First-principles data

mTASK gives Au1 Cl1 I2 Li4 (P2/m) (remark: doubtful) a hole mass (harmonic mean over directions) of 0.717 m_e. DFT-LDA predicts that CaB2GeO6 (R-3) has a hole mass (harmonic mean over directions) of 2.837 m_e, a shear modulus (Hill average) of 75.98 GPa, a Young's modulus (Hill average) of 195.3 GPa, an elastic constant C11 of 347.8 GPa and an elastic constant C12 of 107.6 GPa. DFT (PBEsol) predicts that Ba4BiTeSBr (I-4m2) has a hole mass (harmonic mean over directions) of 0.324 m_e. TASK gives Ag1 As1 In2 S2 (I-4m2) a hole mass (harmonic mean over directions) of 0.288 m_e. LAK gives LiCa2NSe (P4/mmm) a hole mass (harmonic mean over directions) of 0.501 m_e. optB88-vdW predicts that As1 Ga1 S4 (I-4) (remark: doubtful) has a hole mass (harmonic mean over directions) of 0.996 m_e. TASK predicts that Ir1 Rb1 S2 (R-3m) has a hole mass (harmonic mean over directions) of 0.854 m_e. r2SCAN+D3(BJ)-ATM predicts that In1 K3 O6 Tl2 (C2/m) (remark: doubtful) has a hole mass (harmonic mean over directions) of 1.761 m_e. MS0 gives Ca3SeTe2 (P-3m1) a hole mass (harmonic mean over directions) of 0.409 m_e. r2SCAN+D4 gives ordered Rb0.5K0.5NaSe0.25S0.75 (I4mm) (remark: doubtful) a hole mass (harmonic mean over directions) of 1.484 m_e. PBEsol+U gives Hf2 Mg2 O7 Sr1 (I4/mmm) a hole mass (harmonic mean over directions) of 1.589 m_e. r2SCAN meta-GGA predicts that Mo1 O12 Y6 (R-3) has a hole mass (harmonic mean over directions) of 2.182 m_e. r2SCAN meta-GGA predicts that Rb1 Te2 Y1 (R3m) (remark: doubtful) has a hole mass (harmonic mean over directions) of 0.454 m_e. DFT (PBEsol) gives Ca1 Mg2 Se3 (Immm) a hole mass (harmonic mean over directions) of 0.378 m_e, a shear modulus (Hill average) of 37.66 GPa, a Young's modulus (Hill average) of 93.32 GPa, a Poisson's ratio (Hill average) of 0.239 and a longitudinal speed of sound in a polycrystal of 5.176 km/s. HSE06 hybrid DFT gives Br5 Fr2 Nb1 Se1 (I4mm) (remark: doubtful) a hole mass (harmonic mean over directions) of 1.994 m_e. DFT-LDA gives CsNbO3 (R3m) (remark: doubtful) a hole mass (harmonic mean over directions) of 1.684 m_e.